{"compound": "Sr2P", "space_group": "R-3m", "method": "HSE06+D3(BJ)", "DOS within ~0.4 eV of EF [states/eV per atom]": 0.415}
{"compound": "Mg2CdHg2Te5", "space_group": "R3m", "method": "PET-MAD-S 1.6 (machine-learned potential)", "compression modulus [GPa]": 37}
{"compound": "ordered Sn0.125Ge0.125Si0.75", "space_group": "Pm", "system": "[100], [001] shear strain component = +0.75%", "method": "CHGNet 0.3.0 (machine-learned potential)", "strain energy [meV/atom]": 0.031, "τ [GPa]": 0.070}
{"compound": "Cu5Ga", "space_group": "Cmmm", "method": "HSE06", "remark": "without LO-TO splitting", "highest optical phonon frequency at Γ [1/cm]": 221}
{"compound": "CsTlY2Se4", "space_group": "P-6m2", "method": "vdW-DF3-opt1", "E_f [eV atom⁻¹]": -1.6}
{"compound": "Fe7Pd", "space_group": "R-3m", "method": "PBEsol", "elastic stiffness constant C13 [GPa]": 108.4, "elastic stiffness constant C33 [GPa]": 322.7, "elastic stiffness constant C44 [GPa]": 75.16, "largest on-site spin moment [μB]": 2.746, "ν (Hill average)": 0.298, "vL (polycrystal) [km s⁻¹]": 5.679}
{"compound": "SrAg2GaZn", "space_group": "Imm2", "method": "PET-OMAD-S (machine-learned potential)", "remark": "doubtful: it relaxed to a cell whose proportions differ from the given one's by over 8%", "compression modulus [GPa]": 60}
{"compound": "Pb3SnSeTe3", "space_group": "P4/mmm", "system": "+1% biaxial strain parallel to (001)", "method": "PET-OMat-S (machine-learned potential)", "lowest optical phonon frequency at Γ (imaginary shown as negative) [1/cm]": -52.61}
{"compound": "Y2GeBrCl", "space_group": "C2/m", "method": "rVV10", "E_f [eV atom⁻¹]": -1.7}
{"compound": "RuPtGa2", "space_group": "Fm-3m", "method": "vdW-DF-C09", "volume [Å^3/atom]": 14}
{"compound": "Cd2MnS3", "space_group": "P63mc", "system": "+3% biaxial strain parallel to (11-20)", "method": "PBEsol+DMFT", "remark": "not the ground state", "theoretical VBM–CBM gap [eV]": 1.6}
{"compound": "PtAuAgIn", "space_group": "P42/mmc", "method": "SevenNet-0 (machine-learned potential)", "remark": "without LO-TO splitting", "highest optical phonon frequency at Γ [1/cm]": 140}